| formula | system | method | remark | result |
|---|---|---|---|---|
| amorphous ternary In-Sn-O oxide, In:Sn = 5:1 by atom count | - | DFT-r2SCAN | a learned potential made the glass; not checked against measurements | mean Bader charge of In 1.94 e; mean Bader charge of Sn 2.53 e; mean Bader charge of O -1.29 e |
| In-doped antipolar orthorhombic Pbca HfO2 with 6.25% In on the cation sites and 1.56% charge-compensating O vacancies on the O sites | relaxed lattice parameters and positions (zero stress), one Hf30In2O63 SQS, no configurational averaging | r²SCAN+rVV10 | - | mean Bader charge of In 2.02 e; mean Bader charge of Hf 2.73 e; mean Bader charge of O -1.36 e |
| amorphous ternary In-Sn-O oxide, In:Sn = 9:1 by atom count | - | DFT-r2SCAN | a learned potential made the glass; not checked against measurements | mean Bader charge of In 1.94 e; mean Bader charge of Sn 2.53 e; mean Bader charge of O -1.29 e |
| monoclinic P21/c ZrO2 co-doped with In (12.5%) and Nb (12.5%) on the cation sublattice | relaxed lattice parameters and positions (zero stress), one Zr24In4Nb4O64 SQS, no configurational averaging | r²SCAN+rVV10 | - | mean Bader charge of In 2.03 e; mean Bader charge of Zr 2.68 e; mean Bader charge of Nb 2.88 e; mean Bader charge of O -1.31 e |